- SiF3I adsorbed on Co/Si-terminated CoSi(100): detailed balance with unit sticking on optB88-vdW//rev-vdW-DF2 (remark: the same calculation in rev-vdW-DF2 missed its lab check on binding energies) log10(k_d/s⁻¹) for desorption at 200 °C 8.5, log10(k_d/s⁻¹) for desorption at 300 °C 9.7, log10(k_d/s⁻¹) for desorption at 400 °C 10.6
- NO on (010)-oriented ScSi with a mixed Sc/Si terminating layer (crystal axes chosen so that c < a < b): detailed balance with unit sticking on rev-vdW-DF2 (remark: this method missed its lab check on binding energies) log10(k_d/s⁻¹) for desorption at 200 °C -20.0, log10(k_d/s⁻¹) for desorption at 300 °C -13.7, log10(k_d/s⁻¹) for desorption at 400 °C -9.2
- CpH adsorbed on Al-terminated θ-CuAl2(001): detailed balance with unit sticking on r2SCAN+rVV10//rev-vdW-DF2 (remark: the same calculation in rev-vdW-DF2 missed its lab check on binding energies) log10(k_d/s⁻¹) for desorption at 200 °C 0.1, log10(k_d/s⁻¹) for desorption at 300 °C 3.2, log10(k_d/s⁻¹) for desorption at 400 °C 5.3
- PH3* on the Si-terminated RhSi(011) surface (MnP structure type, axes b < a < c): detailed balance with unit sticking on rev-vdW-DF2 (remark: this method missed its lab check on binding energies) log10(k_d/s⁻¹) for desorption at 200 °C 5.2, log10(k_d/s⁻¹) for desorption at 300 °C 7.0, log10(k_d/s⁻¹) for desorption at 400 °C 8.3
- MoCl4 adsorbed on Si-terminated tetragonal MoSi2(112): detailed balance with unit sticking on r2SCAN+rVV10//rev-vdW-DF2 (remark: the same calculation in rev-vdW-DF2 missed its lab check on binding energies) log10(k_d/s⁻¹) for desorption at 200 °C -10.3, log10(k_d/s⁻¹) for desorption at 300 °C -5.5, log10(k_d/s⁻¹) for desorption at 400 °C -2.1
- AlH2(hfac)* on Ru(0001), hfac: hexafluoroacetylacetonate: detailed balance with unit sticking on RPBE//rev-vdW-DF2 (remark: the same calculation in rev-vdW-DF2 missed its lab check on binding energies; some starts fell apart, so it may be short-lived) log10(k_d/s⁻¹) for desorption at 200 °C 5.3, log10(k_d/s⁻¹) for desorption at 300 °C 7.7, log10(k_d/s⁻¹) for desorption at 400 °C 9.4
- WI3 adsorbed on Si-terminated tetragonal WSi2(112): detailed balance with unit sticking on r2SCAN+rVV10//rev-vdW-DF2 (remark: the same calculation in rev-vdW-DF2 missed its lab check on binding energies) log10(k_d/s⁻¹) for desorption at 200 °C -45.5, log10(k_d/s⁻¹) for desorption at 300 °C -34.3, log10(k_d/s⁻¹) for desorption at 400 °C -26.5
- Ti(C6H6)2 adsorbed on Si-terminated C49-TiSi2(021) (axes a < c < b): detailed balance with unit sticking on rev-vdW-DF2 (remark: this method missed its lab check on binding energies) log10(k_d/s⁻¹) for desorption at 200 °C 8.4, log10(k_d/s⁻¹) for desorption at 300 °C 9.8, log10(k_d/s⁻¹) for desorption at 400 °C 10.8
- MoH2Cp2 adsorbed on Si-terminated Mo3Si(110): detailed balance with unit sticking on optB88-vdW//rev-vdW-DF2 (remark: the same calculation in rev-vdW-DF2 missed its lab check on binding energies) log10(k_d/s⁻¹) for desorption at 200 °C 2.3, log10(k_d/s⁻¹) for desorption at 300 °C 5.0, log10(k_d/s⁻¹) for desorption at 400 °C 6.9
- adsorbed CH3CH(CH3)NCH2 on Ni(111): detailed balance with unit sticking on r2SCAN+rVV10//rev-vdW-DF2 (remark: the same calculation in rev-vdW-DF2 missed its lab check on binding energies) log10(k_d/s⁻¹) for desorption at 200 °C 0.7, log10(k_d/s⁻¹) for desorption at 300 °C 3.7, log10(k_d/s⁻¹) for desorption at 400 °C 5.8
- CH3CH2CH3/IrSi(011), Si-terminated, axes b < a < c: detailed balance with unit sticking on r2SCAN+rVV10//rev-vdW-DF2 (remark: the same calculation in rev-vdW-DF2 missed its lab check on binding energies) log10(k_d/s⁻¹) for desorption at 200 °C 11.1, log10(k_d/s⁻¹) for desorption at 300 °C 11.7, log10(k_d/s⁻¹) for desorption at 400 °C 12.1
- SiO adsorbed on Si-terminated TaSi2(10-12): detailed balance with unit sticking on RPBE//rev-vdW-DF2 (remark: the same calculation in rev-vdW-DF2 missed its lab check on binding energies) log10(k_d/s⁻¹) for desorption at 200 °C -4.5, log10(k_d/s⁻¹) for desorption at 300 °C -0.9, log10(k_d/s⁻¹) for desorption at 400 °C 1.7
- HCN adsorbed on Ir(211): detailed balance with unit sticking on rev-vdW-DF2 (remark: this method missed its lab check on binding energies) log10(k_d/s⁻¹) for desorption at 200 °C -4.5, log10(k_d/s⁻¹) for desorption at 300 °C -0.9, log10(k_d/s⁻¹) for desorption at 400 °C 1.6
- N(CH3)3 adsorbed on W(110): detailed balance with unit sticking on optB88-vdW//rev-vdW-DF2 (remark: the same calculation in rev-vdW-DF2 missed its lab check on binding energies) log10(k_d/s⁻¹) for desorption at 200 °C 4.1, log10(k_d/s⁻¹) for desorption at 300 °C 6.3, log10(k_d/s⁻¹) for desorption at 400 °C 7.8
- SiO adsorbed on the Al/Co termination of CoAl(110): detailed balance with unit sticking on r2SCAN+rVV10//rev-vdW-DF2 (remark: the same calculation in rev-vdW-DF2 missed its lab check on binding energies; the slab's lower magnetic state isn't used) log10(k_d/s⁻¹) for desorption at 200 °C -17.2, log10(k_d/s⁻¹) for desorption at 300 °C -11.4, log10(k_d/s⁻¹) for desorption at 400 °C -7.3
- chd ligand (1,3-cyclohexadiene) bound to the Rh(211) surface, chd: 1,3-cyclohexadiene: detailed balance with unit sticking on rev-vdW-DF2 (remark: this method missed its lab check on binding energies) log10(k_d/s⁻¹) for desorption at 200 °C -13.0, log10(k_d/s⁻¹) for desorption at 300 °C -7.7, log10(k_d/s⁻¹) for desorption at 400 °C -3.9
- c-C(CHCH2)CHCHCHCHCH/Mo(321): detailed balance with unit sticking on RPBE//rev-vdW-DF2 (remark: the same calculation in rev-vdW-DF2 missed its lab check on binding energies) log10(k_d/s⁻¹) for desorption at 200 °C -1.4, log10(k_d/s⁻¹) for desorption at 300 °C 2.3, log10(k_d/s⁻¹) for desorption at 400 °C 4.9
- HN(CH3)2 adsorbed on the Si/Ti termination of Ti5Si3(0001): detailed balance with unit sticking on RPBE//rev-vdW-DF2 (remark: the same calculation in rev-vdW-DF2 missed its lab check on binding energies; the program warned about an electronic state) log10(k_d/s⁻¹) for desorption at 200 °C 10.7, log10(k_d/s⁻¹) for desorption at 300 °C 11.7, log10(k_d/s⁻¹) for desorption at 400 °C 12.4
- adsorbed CH2CHOH on Pt(111): detailed balance with unit sticking on RPBE//rev-vdW-DF2 (remark: the same calculation in rev-vdW-DF2 missed its lab check on binding energies) log10(k_d/s⁻¹) for desorption at 200 °C 11.8, log10(k_d/s⁻¹) for desorption at 300 °C 12.8, log10(k_d/s⁻¹) for desorption at 400 °C 13.4
- HCl adsorbed on Al/Ni-terminated NiAl(110): detailed balance with unit sticking on r2SCAN+rVV10//rev-vdW-DF2 (remark: the same calculation in rev-vdW-DF2 missed its lab check on binding energies) log10(k_d/s⁻¹) for desorption at 200 °C 11.6, log10(k_d/s⁻¹) for desorption at 300 °C 11.9, log10(k_d/s⁻¹) for desorption at 400 °C 12.1
- (CH3)3CNH2 adsorbed on the N/Ti termination of TiN(100): detailed balance with unit sticking on rev-vdW-DF2 (remark: this method missed its lab check on binding energies) log10(k_d/s⁻¹) for desorption at 200 °C 6.6, log10(k_d/s⁻¹) for desorption at 300 °C 8.4, log10(k_d/s⁻¹) for desorption at 400 °C 9.6
- SiHCl3 adsorbed on Si-terminated PtSi(011) (axes b < a < c): detailed balance with unit sticking on optB88-vdW//rev-vdW-DF2 (remark: the same calculation in rev-vdW-DF2 missed its lab check on binding energies) log10(k_d/s⁻¹) for desorption at 200 °C 11.3, log10(k_d/s⁻¹) for desorption at 300 °C 12.0, log10(k_d/s⁻¹) for desorption at 400 °C 12.5
- adsorbed BHCl2 on Cu(111): detailed balance with unit sticking on r2SCAN+rVV10//rev-vdW-DF2 (remark: the same calculation in rev-vdW-DF2 missed its lab check on binding energies) log10(k_d/s⁻¹) for desorption at 200 °C 5.6, log10(k_d/s⁻¹) for desorption at 300 °C 7.4, log10(k_d/s⁻¹) for desorption at 400 °C 8.7
- C2H2 adsorbed on Si-terminated NbSi2(10-12): detailed balance with unit sticking on optB88-vdW//rev-vdW-DF2 (remark: the same calculation in rev-vdW-DF2 missed its lab check on binding energies) log10(k_d/s⁻¹) for desorption at 200 °C -9.9, log10(k_d/s⁻¹) for desorption at 300 °C -5.2, log10(k_d/s⁻¹) for desorption at 400 °C -1.9